[r²SCAN+rVV10] O vacancy at the 180° domain wall on (010) in polar orthorhombic (Pca2₁) HfO₂, tetragonal mode preserved across the wall, polar layers in registry, charge state +2, defect at (0.25, 0.75, 0.25) in the nonpolar parent cell, 3-fold coordinated O site, one defect per 106 Å² of wall (remark: not checked against measurements; a lower form on the path isn't counted; uncorrected for its images' field, which can attract the wall): E_bind (defect–wall, positive when attractive) = 0.369 eV